First-principles data

PBEsol + Boltzmann transport with a constant relaxation time run on LaPdP in P6₃/mmc, crystal structure from r2SCAN (remark: the same calculation in r2SCAN missed its lab check on Hall coefficients for a constant mean free path; the mean Hall coefficient's sign depends on the scattering that is assumed; so anisotropic that a polycrystal's value can lie far from the mean) finished: low-field Hall coefficient R0 for H ∥ a at T = 295 K = 26.2 ×10⁻¹⁰ m³/C, ordinary weak-field Hall coefficient at 295 K with the field along the c axis (negative for electron-like carriers) = 29.5 ×10⁻¹⁰ m³/C, direction-averaged ordinary low-field Hall coefficient RH at 295 K (negative for electrons) = 27.3 ×10⁻¹⁰ m³/C
RPBE//rev-vdW-DF2 run on bond scission of adsorbed MoI₃ that gives MoI₂* and I* on molybdenum (321) (remark: this method puts whole depositions too far uphill; a bond is so stretched that an adsorbate may be little more than its pieces) finished: ΔEr (each adsorbed species calculated separately) = -0.25 eV